Calculated properties

- Er5Pr4Cr10Ge10 (space group Immm, No. 71): PBE ΔH_f -0.35 eV atom⁻¹
- GaScN2 (space group P-4m2, No. 115): PBE ΔH_f -0.97 eV atom⁻¹
- Pt3NiAl4 (space group R3, No. 146), uniaxially strained by +1.5% along [11-20]: PBE lattice parameter c 8.365 Å, crystal density 10.85 g cm⁻³, ⟨d_NN⟩ 2.536 Å, shortest bond length from Pt to its first coordination sphere 2.525 Å, longest Pt bond length in the first coordination shell 3.091 Å, mean strain normal to the load axis -0.474 %
- Mo2S3Te (space group P3m1, No. 156), (0001) biaxial strain, ε = -1.5%: r2SCAN+D3(BJ) hole conductivity effective mass (directional harmonic mean) 1.151 m_e, energy difference ΔE with respect to the unstrained lattice 7.199 meV atom⁻¹, average in-plane stress (tensile positive) -3.935 GPa